Calculated properties

According to r2SCAN, C substituting for Si at the Σ5 (310)[001] symmetric tilt grain boundary in fluorite NiSi2 (substituting on the most compressed Si site, one solute atom per 0.92 nm²) (remark: not checked against measurements; the solute relaxes over 1 Å off that site) has a segregation energy from a substitutional site in bulk NiSi2 (negative if bound) of 0.28 eV.